First-principles data

## OH-covered SiO2 (101) surface (α-cristobalite model) with 4.9 (Si-O)3Si-OH groups per nm², etch step (*NH)2(*O)SiF + HF(g) + H2O(g) → (*NH)(*O)SiF2···*NH2 + H2O(g) (HF adding across the Si-N back bond, with H2O as the proton's relay; NH in place of two of the site's O neighbours), 1.63 nm² surface cell
HSE06-D3(BJ)//r²SCAN+rVV10 results
remark: not checked against measurements
E_coads of both molecules before reaction (negative if bound): -1.21 eV
E_rxn, isolated reactants to isolated products: -0.29 eV
ΔE (separated reactants → separated products, best site): -0.43 eV
final-state energy before desorption, relative to the separated reactants: -0.83 eV

## (10-10) surface of β-Si3N4 terminated by NH2 (4.5 nm⁻²) and NH (4.5 nm⁻²), etch step (*N)3Si(NH2) + HF(g) + NH3(g) → (*N)3SiF + NH3(g) + NH3(g) (HF replacing NH2, with NH3 as the proton's relay), 1.32 nm² surface cell
HSE06-D3(BJ)//r²SCAN+rVV10 with a ωB97M-V cluster correction results
remark: not checked against measurements
E_coads (both molecules before reaction, negative when bound): -1.26 eV
E(separated products) − E(separated reactants): -0.93 eV
adsorbed product complex energy with respect to the isolated reactants: -1.68 eV
product desorption energy (total for both gas molecules): 0.75 eV

## Si(110) with a monolayer of H (one on each outermost Si atom), etch step (*Si)(*SiH)SiF2 + HF(g) + NH3(g) → (*Si)SiF3 + *SiH2 + NH3(g) (HF breaking the Si-Si chain bond, with NH3 as the proton's relay; once the site has reacted with 1 HF), 1.25 nm² surface cell
r²SCAN+rVV10 results
remark: not checked against measurements
E_coads (both molecules before reaction, negative when bound): -1.00 eV
E(separated products) − E(separated reactants): -0.92 eV
adsorbed product complex energy with respect to the isolated reactants: -1.13 eV
desorption energy of the gas-phase product: 0.21 eV

## H-terminated Si0.5Ge0.5(100)-(2×1) surface with one H per dimer atom, etch step (*Ge)(*GeH)(*Si)SiH + H2O(g) + H2O(g) → (*Ge)(*GeH)(*Si)Si(OH) + H2(g) + H2O(g) (H2O replacing H, with a second H2O as the proton's relay), one Si at the site coordinated before the step to H at 1.49 Å, Si at 2.36 Å and Ge at 2.40 and 2.45 Å, 1.22 nm² simulation cell
rev-vdW-DF2//r²SCAN+rVV10 results
remark: not checked against measurements; one random arrangement of the alloy
E_coads of both molecules before reaction (negative if bound): -0.55 eV
E_rxn, isolated reactants to isolated products: -0.60 eV
final-state energy before desorption, relative to the separated reactants: -1.03 eV
ΔE_des for both gaseous products: 0.43 eV